Calculated properties

With DFT (r2SCAN), we obtain for VW4Sn (Amm2) a ρ of 15.53 g/cc, a mean distance to the closest neighbouring atom of 2.710 Å, a lattice constant a of 3.275 Å, a b lattice parameter of 4.436 Å, a c lattice constant of 13.32 Å and a mean nearest-neighbour (NN) distance of vanadium for a coordination number of 8 of 2.727 Å.
With DFT-PBEsol, we obtain for tin at the tellurium position (Sn_Te) in PtTe₂ (platinum ditelluride) (P-3m1) (doped with 2.78% tin) a N(E) within ~0.4 eV of E_F of 0.365 states/eV per atom.
With HSE12s, we obtain for the Bi₃InSe₆(100) surface (Cmc2₁) (film 11.5 angstroms in thickness) an electron affinity χ of 3.60 eV.
Calculations on Ca2BiSb (R3m) with hybrid DFT (HSE06) yield a N(E) within ~0.2 eV of E_F of 0.042 states/eV per atom.
With HSEsol, we obtain for V₂MnBr₆ (C2/m) (remark: not the ground state) a calculated max. energy gap near E_F of 3.275 eV, a calculated energy gap between occupied and unoccupied states of 3.275 eV and a largest local spin magnetic moment μ_spin of 4.660 μ_B.
With DFT (LDA), we obtain for MgZr₂As₂ (P4/mbm) (remark: doubtful: it includes the strain energy of another functional's geometry) a ΔE_f of -0.90 eV per atom.
With rVV10, we obtain for a nanosheet of H₂P₂ZrO₆ (P-3) (1-layer slab) an orientationally averaged effective hole mass (harmonic average) of 6.080 m0.
Calculations on Si substituting for Sb in Zr5RuSb3 (P63/mcm) (1 in 12) with DFT-PBEsol yield a substitution energy E_sub of -0.15 eV.
With optB88-vdW, we obtain for the (010) surface of Mg2SiO4 (Fddd) (11.6 Å film) an electron affinity χ of 3.77 eV.
With DFT (r2SCAN), we obtain for Hf₃Zr₃FeSn₂ (P-62m) a cell volume per atom of 21.0 Å^3/atom.
With DFT (r2SCAN), we obtain for a neutral gallium-on-zinc antisite defect (Ga_Zn) (4-fold site) in Sr₂Pt₄Zn₃Ga (P-4m2) (30 atoms/cell) an average outward relaxation of the first-neighbor shell around the defect of -0.031 Å and a maximum atomic displacement in the host lattice of 0.035 Å.
With DFT (r2SCAN), we obtain for the (100) surface of RuIr2Cu2Al4 (I-4m2) (6.1 Å film) a surface formation energy of 0.83 J/m^2.
Calculations on La₃LuO₆ (Pm) with hybrid DFT (HSE06) yield a calculated max. energy gap near E_F of 5.278 eV and a calculated energy gap between occupied and unoccupied states of 5.278 eV.
With DFT (r2SCAN), we obtain for CaNbB4 (P6/mmm) a N(E) within ~0.2 eV of E_F of 0.312 states/eV per atom.
Calculations on a neutral tellurium vacancy defect (v_Te) in Y₄As₃Te (Pmmm) (32 atoms/cell) with SOGGA yield a N(E) within ~0.4 eV of E_F of 0.286 states/eV per atom.
With hybrid DFT (HSE06), we obtain for the Cd₆SSe₅(100) surface (Cmmm) (film 8.4 angstroms in thickness) an E_vac − E_VBM of 5.41 eV.
With DFT-PBEsol, we obtain for Cs₂MgBrCl₃ (Immm) an orientationally averaged effective hole mass (harmonic average) of 1.324 m0, a modulus of rigidity (Hill average) of 8.73 GPa, an E_Hill of 22.81 GPa, a Γ-point frequency of the computational cell's topmost phonon branch of 269.2 1/cm, a ΔE_mix vs. I4/mmm Cs₂MgCl₄ and I4/mmm Cs₂MgBr₄ of 16.93 meV atom⁻¹ and an isotropic Poisson ratio (VRH) of 0.307.
Calculations on a neutral vanadium vacancy defect (Va_V) (next to 8 Ru) in V₅Ru₆Si (Cmmm) (36 atoms/cell) with DFT (r2SCAN) yield an average outward relaxation of the first-neighbor shell around the defect of -0.003 Å and a maximum atomic displacement in the host lattice of 0.117 Å.
With optPBE-vdW, we obtain for the BaAu₂GeTe₄(010) surface (I222) (film 7.9 angstroms in thickness) an E_vac − E_VBM of 5.70 eV.
Calculations on a sheet of Bi5SbS2Te7 (Cm) (1 layer) with MACE-MPA-0+D3(BJ) (machine-learned potential) yield a ΔE_f of -0.17 eV per atom.
With PET-MAD-S 1.6 (machine-learned potential), we obtain for the FrAgF₅(100) surface (C2/m) (film 4.4 angstroms in thickness) a surface formation energy of 0.21 J/m^2.
With vdW-DF-cx, we obtain for Sc2ZrS3 (P63/mmc) a N(E) within ~0.4 eV of E_F of 0.476 states/eV per atom.
Calculations on a neutral molybdenum vacancy defect (v_Mo) (next to 3 Se and 3 Te) in TaMoSe₂Te₂ (P3m1) (36 atoms/cell) with rVV10 (remark: doubtful) yield a total magnetization of the cell of 0.513 μ_B and a largest local spin magnetic moment μ_spin of 0.098 μ_B.
With HSEsol+SOC, we obtain for a nanosheet of BiSe₂ (bismuth diselenide) (C2/m) (number of layers: 2) an electron affinity χ of 4.30 eV.